Simulation summary

compound; system; method; remark; result
a 2-atom Ti cluster on bare MgO(100); lowest form found, unreacted with the surface; HSE06+D3(BJ)//r²SCAN+rVV10; the same calculation in r2SCAN+rVV10 missed its lab check; "−E_form per atom of the adsorbed cluster, relative to isolated adatoms (positive = stable) 0.30 eV; ΔE for detaching one adatom to infinite separation on the surface 0.61 eV; average binding energy per atom of the supported cluster, free-atom reference (positive = bound) 2.08 eV"
clean Cu(111) surface; "C atom (bonded to 3 H and C; one of 2 alike) of intact adsorbed iPrOH, θ = 1.14 nm⁻²"; r²SCAN on r²SCAN+rVV10 geometries; -; "initial-state Bader charge of C (no core hole) 0.04 e; CLS_max − CLS_min for C 1s over like atoms (initial state) 0.24 eV"
bare anatase TiO2(101); ordered monolayer of the thiol C8H18S (R-SH → RS* + H*, R = octyl, H* on a surface anion), 3.45 molecules per nm², 2 per cell; rev-vdW-DF2; "this kind of calculation missed its lab check; such changes were mostly too negative; protons moved, so the layer isn't quite the equation's product"; coating-induced vacuum level shift without band bending -1.54 eV
the reaction Pt(CH3)2* + H* → Pt(CH3)* + CH4* on Pt(111); -; rev-vdW-DF2; -; "platinum-carbon distance in the activated complex (bond being broken) 2.22 Å; d(C–H) at the transition state for the incipient bond 1.49 Å; magnitude of the TS imaginary frequency with the slab atoms held fixed 1005 cm⁻¹; net QTAIM charge on the adsorbate in the transition state 0.26 e; zero-point vibrational energy correction to the forward reaction barrier 0.00 eV"
aqueous conversion of [MnCl2(H2O)4] (octahedral, sextet) to [MnCl2(H2O)3] (trigonal bipyramidal, sextet); liquid water as the balancing species; LC-ωPBE-D3(BJ)/SMD//B3LYP-D4 with no outer waters; not checked against measurements; standard Gibbs energy change at 25 °C -4.3 kJ/mol
amorphous InGaZnO4 generated with a cooling rate of 270 K/ps; "Zn atom (neighbours O at 1.93, 1.96, 2.17 and 2.38 Å; H at 1.66 Å; nearest metal In at 2.65 Å; 1.66 Å from the defect) at an O vacancy holding one H (charge -1; as H on metal; the missing O was bonded to 1 In, 1 Ga and 1 Zn; nearest metals Zn at 1.6 Å, In at 2.0 Å, Ga at 2.5 Å, Zn at 3.1 Å and Zn at 3.5 Å)"; LAK on r²SCAN geometries; "such values missed their lab check; a learned potential made the glass; it may ionize in a larger cell; metals trap two of the electrons, and in HSE06 such forms are almost never as stable as charge +1; includes a lasting rearrangement of the glass"; "⁶⁷Zn quadrupolar coupling constant C_Q 44.7 MHz; electric-field-gradient (EFG) asymmetry η 0.36"
OH-terminated monoclinic HfO2(-111) (2.3 terminal and 2.3 bridging OH nm⁻²); aniline adsorbed, 1.31 nm² of surface per supercell; transition-state theory on HSE06-D3(BJ)//r²SCAN+rVV10; not checked against measurements; "k_B T² d ln k_des/dT for molecular desorption at 250 °C 1.64 eV; log10 of the molecular desorption rate constant in s⁻¹ at 150 °C -1.4; log10 of the molecular desorption rate constant in s⁻¹ at 250 °C 2.3; log10 of the molecular desorption rate constant in s⁻¹ at 350 °C 4.8; log10 of the molecular desorption rate constant in s⁻¹ at 450 °C 6.6"
one Ca atom on free-standing pristine monolayer GaSe; -; RPBE on r²SCAN+rVV10 geometries; the same calculation in r2SCAN+rVV10 missed its lab check; "binding strength at the deepest site, measured from the isolated atom (positive if bound) 1.03 eV; energy of the transition state for crossing the sheet, with the free atom as zero 0.78 eV"